Calculated properties

DFT (r2SCAN) run on Sr3Zn8In3 intermetallic in Immm finished: unscreened free-carrier plasma energy ħω_p = 4.35 eV, unscreened plasma energy (minimum over polarisation directions) = 3.81 eV, lowest-energy plasmon = 11.15 eV, negative of the ratio of the real to the imaginary part of the permittivity at 633 nm = 0.75, solar absorptance α_s (opaque) = 29 %, VLT (10 nm film) = 21 %
DFT (r2SCAN) run on La3Pt4Al4 intermetallic in Immm finished: unscreened free-carrier plasma energy ħω_p = 3.49 eV, unscreened plasma energy (minimum over polarisation directions) = 3.05 eV, lowest-energy plasmon = 13.79 eV, negative of the ratio of the real to the imaginary part of the permittivity at 633 nm = 0.14, solar absorptance α_s (opaque) = 44 %, VLT (10 nm film) = 31 %
DFT (r2SCAN) run on Ti3Ni2Cu3 intermetallic in P-62m finished: unscreened free-carrier plasma energy ħω_p = 3.00 eV, unscreened plasma energy (minimum over polarisation directions) = 1.84 eV, lowest-energy plasmon = 14.30 eV, solar absorptance α_s (opaque) = 41 %, VLT (10 nm film) = 22 %, width of the energy range where the principal components of Re ε differ in sign = 0.00 eV
DFT (r2SCAN) run on CoNiPt4 intermetallic in P4/mmm finished: unscreened free-carrier plasma energy ħω_p = 7.01 eV, unscreened plasma energy (minimum over polarisation directions) = 5.83 eV, negative of the ratio of the real to the imaginary part of the permittivity at 633 nm = 0.64, solar absorptance α_s (opaque) = 26 %, VLT (10 nm film) = 18 %, width of the energy range where the principal components of Re ε differ in sign = 0.00 eV